We ran r2SCAN ΔSCF on r2SCAN+rVV10 geometries on a W atom (in F5W; bonded to 5 F, and to Ru of the surface) of the adsorbed product of the step WF6 → WF5* + F* on clean Ru(0001) (θ = 0.99 nm⁻²) (remark: its lab check passed, but had no case like this; its calibration, in a metal, may not carry over; the product may have lower forms; less sure for a transition metal in a compound) and found that its W 4f7/2 binding energy (referenced to the Fermi level, calibrated to one measured line) is 33.65 eV.

We ran ωB97X-D3(BJ) on the gas-phase addition TS for MoO₂Cl₂ + H₂ → Mo(OH)₂Cl₂ (on the singlet surface) and found that its H–H distance of the bond being broken is 1.07 Å, its Mayer bond-order index for the dissociating H-H bond is 0.42, its incipient H–O bond distance is 1.27 Å and its H–O Mayer bond order (forming bond) is 0.45.

We ran r2SCAN-D4/SMD//B3LYP-D4 with no outer waters on the aqueous equilibrium [Ni(H2O)6]²⁺ + C2H4O7P2⁴⁻ ⇌ [Ni(C2H4O7P2)(H2O)4]²⁻ + 2 H2O (ligand, in any protonation state: 1-hydroxyethane-1,1-diphosphonate) (remark: the same calculation in ωB97M-V/SMD missed its lab check; the method's mean absolute error on like measurements is 8.8 log units) and found that its log₁₀ K_bind (25 °C) is 31.6.

We ran rev-vdW-DF2 on the reaction CH2OH* → HCHO* + H* on Mo(321) (remark: this method missed its lab check) and found that its forward activation barrier from the adsorbed reactant is 0.54 eV.

We ran r2SCAN+rVV10 on perovskite-type CaTiO₃ in which niobium replaces 1 of the titanium atoms and nitrogen replaces 1 of the oxygen atoms in 8 formula units (lowest-energy configuration found, zero stress, space group P1, pseudocubic axes with a ≤ b ≤ c) (remark: not checked against measurements; functionals disagree on how polar it is; the cell is polar, so this may be a frozen ferroelectric's response; includes local shifts around the defects) and found that its ionic polarization P_ion (nominal charges) is 11.7 μC/cm².

We ran ωB97M-V//ωB97X-D3(BJ) on ion-pair production in the gas phase (e + Ga(SiCl₃)Cl₂ → SiCl₃⁺ + GaCl₂⁻ + e) (remark: not checked against measurements) and found that its thermodynamic threshold (T = 0 K) is 7.51 eV.

When P bound to the Si vacancy in NiSi in Pnma is calculated with PBEsol on rescaled r2SCAN geometries (remark: not checked against measurements), the log₁₀ c_v for 50% P trapping at 100 °C (c_v in vacancies per host atom) is -61.6, the log₁₀ c_v for 50% P trapping at 400 °C (c_v in vacancies per host atom) is -34.3 and the log₁₀ c_v for 50% P trapping at 800 °C (c_v in vacancies per host atom) is -21.7.

We ran transition-state theory on rev-vdW-DF2//r2SCAN+rVV10 on the etch step *ReCl3 + *Cl → ReCl4(g) (the Re is an adatom, and takes Cl from the terrace) on Re(0001) with 1.0 Cl per nm² on its terrace (1.05 nm² cell) (remark: not checked against measurements; a higher saddle may lie on the way; the products lie above the transition state) and found that its decimal logarithm of the rate constant for surmounting the barrier (s⁻¹) at T = 25 °C is 1.5, its decimal logarithm of the rate constant for surmounting the barrier (s⁻¹) at T = 250 °C is 6.5 and its decimal logarithm of the rate constant for surmounting the barrier (s⁻¹) at T = 600 °C is 9.1.

When an O atom (bonded to 1 In and 3 Zn; 3.83 Å from the defect) at interstitial H (charge +1; as a hydroxyl; nearest metals Zn at 2.6 Å, In at 2.7 Å, In at 2.7 Å, In at 2.9 Å and Zn at 2.9 Å) in a-InGaZnO (In:Ga:Zn = 5:1:6) is calculated with HSE06 on r2SCAN geometries (remark: such values missed their lab check; a learned potential made the glass), the NQCC C_Q for ¹⁷O is 3.85 MHz.

We ran scalar-relativistic r2SCAN on an isolated pair of neutral Ar and I atoms (lowest electronic state found) and found that its highest occupied molecular orbital energy at a separation of 0.25 Å is -2.87 eV, its highest occupied molecular orbital energy at a separation of 0.3 Å is -3.97 eV, its highest occupied molecular orbital energy at a separation of 0.35 Å is -3.53 eV, its highest occupied molecular orbital energy at a separation of 0.4 Å is -3.06 eV, its highest occupied molecular orbital energy at a separation of 0.45 Å is -3.02 eV and its highest occupied molecular orbital energy at a separation of 0.5 Å is -3.50 eV.

We ran r2SCAN + transition-state theory with r2SCAN vibrations on CoSi in P2₁3 (0.2 at.% Si-rich) (remark: this method missed its lab check on diffusion in compounds; a lower path may exist) and found that its activation energy for net-transport (non-tracer) diffusion of whole formula units at 300 °C is 3.33 eV, its log10 of the mass-transport (not tracer) diffusion coefficient of whole formula units in cm²/s at 100 °C is -47.0, its log10 of the mass-transport (not tracer) diffusion coefficient of whole formula units in cm²/s at 300 °C is -31.3, its log10 of the mass-transport (not tracer) diffusion coefficient of whole formula units in cm²/s at 400 °C is -27.0, its pre-exponential term in the Arrhenius fit of the net-transport diffusivity of entire formula units (not a tracer diffusivity) is 0.01 cm²/s and its activation volume for net-transport (non-tracer) diffusion of whole formula units is 0.58 atomic volumes.

We ran DFT-r2SCAN on a Ru atom (bonded to 1 O at 2.42 Å and 9 Ru at 2.56 to 2.84 Å; in the electrode's outer plane) in a stack of amorphous HfO₂ sandwiched between two Ru(0001) electrodes (remark: one small model of the interface; the stack has a lower, rebuilt form) and found that its topological (Bader) charge of Ru in the ground state is 0.01 e.

We ran PBEsol on r2SCAN geometries on an extra Ru atom in amorphous Ru50Ti50 (relaxed from the largest voids, mean over sites) (remark: the same calculation in r2SCAN missed its lab check; a learned potential made the glass; some hops don't start from their lowest state; the glass settled further at some sites; some hops end in hardly any well; single hops understate the barrier to diffusion) and found that its lowest hopping barrier (single jump) is 1.02 eV.

We ran transition-state theory with Eckart tunneling on ωB97M-V//ωB97X-D3(BJ) on the exchange reaction Pt(CH₃)₂(CO)₂(g) + BH₃(g) → PtH(CH₃)(CO)₂(g) + BH₂CH₃(g) (remark: not checked against measurements; overstated, as the saddle lies below the reactants) and found that its log10 of the per-collision reaction probability at 100 °C in the high-pressure limit is -5.8, its log10 of the per-collision reaction probability at 200 °C in the high-pressure limit is -5.6, its log10 of the per-collision reaction probability at 300 °C in the high-pressure limit is -5.4 and its log10 of the per-collision reaction probability at 400 °C in the high-pressure limit is -5.2.

When the reaction Si-H + HF → Si-F + H2 of one molecule with one Si-H bond in H₁₂Si₁₀₈ model of a-Si:H with 10% H (at one 1.49 Å bond picked for a low transition state, with the attacked Si bonded to H at 1.49, H at 1.49, Si at 2.30 and Si at 2.30 Å, and the leaving H to Si at 1.49 Å, the 2nd of 2 such) is calculated with r2SCAN on r2SCAN+rVV10 geometries (remark: not checked against measurements; a learned potential made the glass; some cells of the glass have a lower form), the energy of the molecular precursor state relative to the gas-phase molecule plus the empty glass is -0.27 eV.

When an O vacancy holding one H (charge 0; as H on metal; the missing O was bonded to 2 In and 2 Ga; nearest metals Ga at 2.0 Å, In at 2.3 Å, Ga at 2.4 Å, In at 2.4 Å and Ga at 3.4 Å) in indium gallium oxide (amorphous, 3 In per 1 Ga) is calculated with DFT-HSE06 (remark: not checked against measurements; a learned potential made the glass; it may ionize in a larger cell), the energy of charge state q minus the mean energy of states q−1 and q+1 (q is never stable when positive) is 0.64 eV.